First-principles data

Si, (Bi_Si–Te_Si) defect complex, spin-polarized, total moment 1 μB at charge state +2 and 0 μB at charge state +1
functional: DFT-HSE06
remark: one charge is never the lowest (negative U); it has rearranged away from the named sites; the pair isn't bound at some charges; other motions may carry the capture; one vibration describes it poorly; such barriers missed their lab check, and real ones can be far lower
non-radiative electron-capture barrier by Marcus theory, starting from charge state +2: 0.23 eV